crystal; method; shortest distance across the interface [angstrom]; dipole-induced potential shift at the interface [eV]
cubic CaO(100) with a cubic YSb(100) overlayer, coincidence cell 2; r2SCAN+rVV10; 2.17; 1.87
tetragonal ZrO2(100) with a rhombohedral Mo3Te4(01-12) overlayer, coincidence cell 2; r2SCAN+rVV10; 2.09; 1.32